In3GaAl2As2Sb4 (space group C2, monoclinic) by MACE-MPA-0 (machine-learned potential) (remark: doubtful: the cell and its end members may not have kept one structure) => energy of mixing ΔE_mix (reference states: In2AlAsSb2 and Ga2AlAsSb2, both in space group F222) 3.067 meV per atom